DFT results

Sr2IrH5 (strontium iridium hydride) (#107), +3.6% strain applied along the [001] axis by PBEsol+D3(BJ) -> softest optical mode frequency at q = 0 (negative if unstable) 118.0 cm^-1